Calculations on PtCoO2 delafossite (+3% biaxial strain in the (10-10) plane) with DFT (PBEsol) (remark: doubtful: the average over energy may be far from the value at the Fermi level itself, and can even change the other way) yield a density of states within about 0.2 eV of the Fermi level of 0.259 states/eV per atom.
With r2SCAN meta-GGA, we obtain for RhSi (P2_1/c) a density of states within about 0.2 eV of the Fermi level of 0.088 states/eV per atom.
With r2SCAN meta-GGA, we obtain for ScPtSn (F-43m) a density of states within about 0.2 eV of the Fermi level of 0.833 states/eV per atom, a mean Fermi velocity of 3.859 10⁵ m/s, a shear modulus (Hill average) of 43.72 GPa, a Young's modulus (Hill average) of 116.8 GPa, an elastic constant C11 of 180.4 GPa and an elastic constant C12 of 87.78 GPa.
Calculations on Tl4H3F (I4/mmm) with WC yield a density of states within about 0.2 eV of the Fermi level of 0.186 states/eV per atom.
With r2SCAN meta-GGA, we obtain for CaCdAl4 (F-43m) a density of states within about 0.2 eV of the Fermi level of 0.450 states/eV per atom, a Drude plasma energy (mean over directions) of 6.149 eV and a resistivity times mean free path, ρλ (mean over directions) of 11.55 10⁻¹⁶ Ω m².
With r²SCAN+rVV10, we obtain for γ-FeSi2 (+1% biaxial strain in the (111) plane, other dimensions held) a density of states within about 0.2 eV of the Fermi level of 0.857 states/eV per atom, a mean Fermi velocity of 4.188 10⁵ m/s, an energy relative to the unstrained cell of 3.177 meV/atom and a mean in-plane stress, positive in tension of 4.041 GPa.
Calculations on Mo2VC2 (R-3m) with rev-vdW-DF2 yield a density of states within about 0.2 eV of the Fermi level of 0.569 states/eV per atom.
With DFT-LDA, we obtain for HfTi3Al2 (P-3m1) a density of states within about 0.2 eV of the Fermi level of 1.044 states/eV per atom.
With DFT-LDA, we obtain for Sc2NbAlC (P4/mmm) a density of states within about 0.2 eV of the Fermi level of 0.553 states/eV per atom.
Calculations on Hf2WN3 (Immm) with vdW-DF-C09 yield a density of states within about 0.2 eV of the Fermi level of 0.335 states/eV per atom.
With r2SCAN meta-GGA, we obtain for RbF2 (I4/mmm) (+3% uniaxial strain along [100], other dimensions held) a density of states within about 0.2 eV of the Fermi level of 1.420 states/eV per atom, a mean Fermi velocity of 1.168 10⁵ m/s, an energy relative to the unstrained cell of 2.066 meV/atom and a uniaxial stress, positive in tension of 1.120 GPa.
Calculations on CaZnGeH (P4/nmm) (on the lattice of CaNiGeH) with rev-vdW-DF2 yield a density of states within about 0.2 eV of the Fermi level of 0.255 states/eV per atom.
With LAK, we obtain for TaVSn (Imma) (on the lattice of TaVAl) a density of states within about 0.2 eV of the Fermi level of 0.570 states/eV per atom.
Calculations on MnIr7 (Fm-3m) with r2SCAN meta-GGA (remark: not the ground state) yield a density of states within about 0.2 eV of the Fermi level of 1.014 states/eV per atom, a spin polarisation near the Fermi level of 40.50 % and a largest spin moment on one atom of 3.649 μB.
With LDA (VWN), we obtain for Sc2S (P4/nmm) a density of states within about 0.2 eV of the Fermi level of 0.839 states/eV per atom.
Calculations on Ni2Si (P4/nmm) with r²SCAN+SOC (remark: doubtful: the average over energy may be far from the value at the Fermi level itself, and can even change the other way) yield a density of states within about 0.2 eV of the Fermi level of 0.195 states/eV per atom.
Calculations on FeCo4Mn (P6/mmm) (+1.2% uniaxial strain along [0001]) with r2SCAN meta-GGA (remark: doubtful) yield a density of states within about 0.2 eV of the Fermi level of 0.879 states/eV per atom, a spin polarisation near the Fermi level of -49.64 %, a largest spin moment on one atom of 3.944 μB, an energy relative to the unstrained cell of 2.427 meV/atom and a uniaxial stress, positive in tension of 3.425 GPa.
Calculations on Zr6PtZn (Pm-3) with r²SCAN+SOC yield a density of states within about 0.2 eV of the Fermi level of 1.181 states/eV per atom.
Calculations on zincblende CoN (-1.5% uniaxial strain along [110]) with TM yield a density of states within about 0.2 eV of the Fermi level of 0.743 states/eV per atom, a mean Fermi velocity of 4.797 10⁵ m/s, an energy relative to the unstrained cell of 0.793 meV/atom and a uniaxial stress, positive in tension of -1.905 GPa.
Calculations on LuSi (Cmcm) with HSE06 hybrid DFT yield a density of states within about 0.2 eV of the Fermi level of 0.361 states/eV per atom and a mean Fermi velocity of 6.251 10⁵ m/s.
With TM, we obtain for BaMgPt2Zn (I-4m2) a density of states within about 0.2 eV of the Fermi level of 0.361 states/eV per atom.
With DFT (PBEsol), we obtain for ZrWMo2 (Fm-3m) a density of states within about 0.2 eV of the Fermi level of 0.746 states/eV per atom, a mean Fermi velocity of 6.536 10⁵ m/s, a shear modulus (Hill average) of 82.04 GPa, a Young's modulus (Hill average) of 220.2 GPa, an elastic constant C11 of 389.9 GPa and an elastic constant C12 of 152.8 GPa.
Calculations on WGe2 (I4/mmm) with rSCAN yield a density of states within about 0.2 eV of the Fermi level of 0.214 states/eV per atom and a mean Fermi velocity of 4.647 10⁵ m/s.
Calculations on MgScIrNi (F-43m) with WC yield a density of states within about 0.2 eV of the Fermi level of 0.377 states/eV per atom and a mean Fermi velocity of 4.190 10⁵ m/s.
Calculations on HfZr2Rh (P4/mmm) with HSE06 hybrid DFT yield a density of states within about 0.2 eV of the Fermi level of 0.797 states/eV per atom, a mean Fermi velocity of 3.745 10⁵ m/s, a shear modulus (Hill average) of 45.34 GPa, a Young's modulus (Hill average) of 121.7 GPa, an elastic constant C11 of 194.4 GPa and an elastic constant C12 of 109.2 GPa.
Calculations on Mg2Pt3Si (R-3m) (on the lattice of Mg2Ni3Si) with DFT (PBEsol) yield a density of states within about 0.2 eV of the Fermi level of 0.252 states/eV per atom.
With r2SCAN meta-GGA, we obtain for EuRhSi (P4/nmm) a density of states within about 0.2 eV of the Fermi level of 0.729 states/eV per atom, a spin polarisation near the Fermi level of 41.83 %, a shear modulus (Hill average) of 44.76 GPa, a Young's modulus (Hill average) of 107.4 GPa, an elastic constant C11 of 165.8 GPa and an elastic constant C12 of 61.67 GPa.
With HISS, we obtain for Ti2CSi (P63/mmc) (+1.5% biaxial strain in the (0001) plane, other dimensions held) a density of states within about 0.2 eV of the Fermi level of 0.280 states/eV per atom, an energy relative to the unstrained cell of 7.971 meV/atom and a mean in-plane stress, positive in tension of 6.491 GPa.
Calculations on TaSb2 (P4/nmm) (on the lattice of HfSb2) with TPSS yield a density of states within about 0.2 eV of the Fermi level of 0.550 states/eV per atom.
Calculations on Zr2RuCo3 (R-3m) with PBEsol+SOC yield a density of states within about 0.2 eV of the Fermi level of 1.176 states/eV per atom.
Calculations on TaRh (P4/nmm) with HSE12s yield a density of states within about 0.2 eV of the Fermi level of 0.578 states/eV per atom and a mean Fermi velocity of 4.499 10⁵ m/s.
Calculations on TaWMo2P4 (Amm2) with optPBE-vdW yield a density of states within about 0.2 eV of the Fermi level of 0.379 states/eV per atom.